Simulation summary

formula & symmetry & case & method & result \\
\hline
AuCd-type MoIr & - & biaxially strained by -2% in the (001) plane & HSEsol+SOC & DOS near EF (about ±0.2 eV) 0.552 states/eV per atom; Fermi velocity averaged over the Fermi surface 6.174 10⁵ m/s; energy relative to the unstrained structure 28.29 meV atom⁻¹; mean biaxial stress (tension positive) -16.26 GPa \\
Ti₃Si & Cmcm, #63 & - & mBEEF & DOS near EF (about ±0.2 eV) 0.852 states/eV per atom \\
VRuPtAu & Pmmm, #47 & biaxially strained by -3% in the (100) plane & SOGGA & DOS near EF (about ±0.2 eV) 0.989 states/eV per atom; Fermi velocity averaged over the Fermi surface 2.782 10⁵ m/s; spin polarization P close to the Fermi level 49.54 %; largest atomic spin magnetic moment 0.851 μB; energy relative to the unstrained structure 33.77 meV atom⁻¹; mean biaxial stress (tension positive) -13.29 GPa \\
Zn₃CoN & P4/mmm, #123 & uniaxial strain ε = +1% along [001] & SCAN+rVV10 & DOS near EF (about ±0.2 eV) 0.261 states/eV per atom; spin polarization P close to the Fermi level -17.61 %; largest atomic spin magnetic moment 0.863 μB; energy relative to the unstrained structure 1.088 meV atom⁻¹; uniaxial stress σ (positive in tension) 2.808 GPa \\
Si3C & C2/m & -1.5% biaxial strain in the (001) plane & DFT (LDA) & DOS near EF (about ±0.2 eV) 0.251 states/eV per atom; energy relative to the unstrained structure 2.393 meV atom⁻¹; mean biaxial stress (tension positive) -1.702 GPa \\
WRuIrRh & Pmmm & - & r2SCAN+rVV10 & DOS near EF (about ±0.2 eV) 0.429 states/eV per atom; Fermi velocity averaged over the Fermi surface 5.969 10⁵ m/s; Drude plasma energy ħω_p averaged over directions 5.790 eV; directionally averaged resistivity–mean free path product 10.76 10⁻¹⁶ Ω m² \\
NiCu & Pm3̄m, #221 & - & HISS & DOS near EF (about ±0.2 eV) 0.536 states/eV per atom; spin polarization P close to the Fermi level -60.05 %; largest atomic spin magnetic moment 0.869 μB \\
ZnTlF6 & P-1 & on the lattice of HgTlF6 & r2SCAN+D3(BJ)+SOC & DOS near EF (about ±0.2 eV) 0.556 states/eV per atom \\